We ran r2SCAN+rVV10 on C12H12CdI2N2 [C2/c] and found that its rigidity modulus is 4.7 GPa, its tensile modulus is 12.5 GPa, its negative ratio of transverse to axial strain is 0.33, its D_calc is 2.61 g cm⁻³, its modulus of hydrostatic compression is 11.6 GPa and its Ranganathan–Ostoja-Starzewski anisotropy index is 5.2. We ran r2SCAN meta-GGA on Mo₃CrGa₂C₂ (molybdenum chromium gallium carbide) [P3m1, trigonal] and found that its rigidity modulus is 104 GPa, its tensile modulus is 264 GPa, its negative ratio of transverse to axial strain is 0.27, its D_calc is 8.08 g cm⁻³, its modulus of hydrostatic compression is 189 GPa and its Ranganathan–Ostoja-Starzewski anisotropy index is 0.22. When YPd2GaSi [P4/nmm] is calculated with r2SCAN meta-GGA, the rigidity modulus is 42.5 GPa, the tensile modulus is 115 GPa, the negative ratio of transverse to axial strain is 0.35, the D_calc is 7.52 g cm⁻³, the modulus of hydrostatic compression is 131 GPa and the Ranganathan–Ostoja-Starzewski anisotropy index is 0.30. When ScP2O7 [P21] is calculated with r2SCAN meta-GGA, the rigidity modulus is 25.7 GPa, the tensile modulus is 66.8 GPa, the negative ratio of transverse to axial strain is 0.30, the D_calc is 2.43 g cm⁻³, the modulus of hydrostatic compression is 48.8 GPa and the Ranganathan–Ostoja-Starzewski anisotropy index is 2.6.